| Formula | Symmetry | Method | Remark | Directional harmonic mean hole mass ⟨1/mh*⟩⁻¹ [m0] |
|---|---|---|---|---|
| ordered PbS0.75Se0.125Te0.125 | R-3m, No. 166 | WC | doubtful | 0.117 |